DFT results

## cubic Y3Co6Al2 (Im-3m, cubic), double counting: fixed, bands: r2scan, kelvin: 600
r2SCAN+DMFT at 600 K with a fixed double counting results
proportion of states on the magnetic ions at the poorer edge of the DMFT band gap, defined as 0 if the gap is absent or set by a broad band: 0.00 %

## rhombohedral Co3Ni4Pd (R-3m, rhombohedral), double counting: fixed, bands: r2scan, kelvin: 600
r2SCAN+DMFT at 600 K with a fixed double counting results
proportion of states on the magnetic ions at the poorer edge of the DMFT band gap, defined as 0 if the gap is absent or set by a broad band: 0.00 %

## orthorhombic La2CoN3 (Immm, orthorhombic), double counting: fixed, bands: pbesol, kelvin: 600
PBEsol+DMFT at 600 K with a fixed double counting results
proportion of states on the magnetic ions at the poorer edge of the DMFT band gap, defined as 0 if the gap is absent or set by a broad band: 0.00 %

## trigonal Na4MgTi4Te9 (P3m1, trigonal), double counting: fixed, kelvin: 600
PBEsol+DMFT at 600 K with a fixed double counting results
proportion of states on the magnetic ions at the poorer edge of the DMFT band gap, defined as 0 if the gap is absent or set by a broad band: 0.00 %